When Sc incorporated on the vanadium sublattice in VSiC<sub>2</sub> (space group #160) (substitution level 1/7) is calculated with DFT-r2SCAN, the density of electronic states g(E) within roughly 0.4 eV on either side of the Fermi level is 0.371 states/eV per atom.

When an ultrathin sheet of MoSn<sub>2</sub>S<sub>6</sub> (space group #12) (1-layer slab) is calculated with vdW-DF, the magnetization M is 0.1 μB/atom.

When the (0001) surface of alpha-quartz BeF2 (space group P3121) (7.0 Å film) is calculated with DFT-r2SCAN, the electron affinity (EA) is 2.1 eV.

When a (11-20) slab of ScInAl<sub>2</sub>N<sub>4</sub> (space group #156) (8.3 Å thick layer) is calculated with DFT-PBE, the theoretical VBM–CBM gap is 1.5 eV.

When the (11-20) surface of BeSnAs2 (space group R3m) (5.9 Å film) is calculated with PET-OMat-S (machine-learned potential), the surface energy γ is 0.6 J/m^2.

When As incorporated on the S sublattice in antimony sulfobromide (SbSBr) (space group #62) (substitution level 1/8) is calculated with PBE+D3(BJ) (remark: doubtful: the moment doesn't fit the electron count, so bands are partly filled on this k-mesh), the net spin magnetization integrated over the cell is 0.877 μ_B and the highest spin moment of any atom is 0.142 μ_B.

When an ultrathin sheet of Sb<sub>8</sub>Se<sub>6</sub>Te<sub>3</sub>S<sub>3</sub> is calculated with DFT (LDA), the conduction-band effective mass is 0.28 m_0.

When P incorporated on the N sublattice (site 4 of 4) in ordered W<sub>0.375</sub>Mo<sub>0.625</sub>N (space group #187) (dopant: P, 4.17%) is calculated with LAK, the density of electronic states g(E) within roughly 0.4 eV on either side of the Fermi level is 0.377 states/eV per atom.

When an ultrathin sheet of MgCd<sub>2</sub>Cl<sub>6</sub> (space group #162) (2 layers thick) is calculated with revPBE+D3(BJ), the E<sub>vac</sub> − E<sub>VBM</sub> is 8.0 eV.

When a sheet of Pt3SeS5 is calculated with DFT-r2SCAN (remark: doubtful), the electron affinity (EA) is 4.7 eV.

We ran WC on a neutral Al vacancy (site 4 of 10) in Al10Sb5PAs4 (space group P1) (40-atom cell, from the pure elements) (remark: doubtful: it includes the strain energy of another functional's geometry) and found that its E<sub>form</sub> is 2.9 eV.

We ran DFT-PBE on a neutral O vacancy defect (next to 1 Ge) in Hf<sub>2</sub>GeSiO<sub>8</sub> (space group #82) (24 atoms per supercell, pure elements as reference) and found that its E<sub>form</sub> is 3.8 eV.

When GeBi<sub>2</sub>S<sub>2</sub>Te<sub>2</sub> (space group #160) is calculated with r2SCAN+rVV10 (remark: doubtful: it includes the strain energy of another functional's geometry), the heat of formation is -0.3 eV per atom.

When the (110) surface of Cu4OS (space group P-43m) (6.4 Å film) is calculated with DFT (LDA), the E<sub>vac</sub> − E<sub>VBM</sub> is 5.6 eV.

We ran DFT-PBEsol on Pt2Pd2AlZn3 (space group Fmm2) and found that its density of electronic states g(E) within roughly 0.4 eV on either side of the Fermi level is 0.238 states/eV per atom and its energy of mixing ΔE<sub>mix</sub> (reference states: PtPdZn<sub>2</sub> and PtPdAl<sub>2</sub>, both in space group Pmmm) is -21.69 meV atom⁻¹.

We ran DFT-PBE on Ti incorporated on the Al sublattice in Li<sub>2</sub>GaAlO<sub>4</sub> (space group #20) (dopant: Ti, 25%) and found that its highest spin moment of any atom is 0.582 μ_B.